According to r2SCAN+rVV10, HCl adsorbed on AlN(10-10), with one F on each top Al and one H on each top N (coverage 1.08 per nm², intact) has a shortest nonbonded distance from adsorbate Cl to surface H of 2.61 Å and a largest change in Cl-H bond length on adsorption of 0.011 Å.

According to r2SCAN+rVV10, MoOCl$_4$ on 4H-SiC(0001) terminated by one OH group per surface Si atom (coverage 1.02 × 10¹⁴ cm⁻², molecular state) (remark: the gap nearly closes, so it's sensitive to the cell and method; an idealized termination) has a shortest nonbonded distance from adsorbate Cl to surface H of 2.60 Å, a largest change in Mo-Cl bond length on adsorption of 0.010 Å and a largest change in Mo-O bond length on adsorption of -0.002 Å.

According to r2SCAN+rVV10, atomic Cl adsorbed on Si(111), with one CH3 on each top Si atom (θ = 0.87 nm⁻²) (remark: the gap nearly closes, so it's sensitive to the cell and method) has a shortest nonbonded distance from adsorbate Cl to surface H of 2.46 Å.

At the r2SCAN+rVV10 level, Si2Cl6 adsorbed on α-cristobalite SiO2(101) with 2.4 OSiMe3 and 2.4 OH per nm² (coverage 0.61 per nm², intact) (remark: distant slab atoms move, so it may depend on the cell's size; one of several forms of this termination) shows a shortest nonbonded distance from adsorbate Cl to surface H of 2.92 Å, a largest change in Si-Si bond length on adsorption of 0.017 Å and a largest change in Si-Cl bond length on adsorption of 0.004 Å.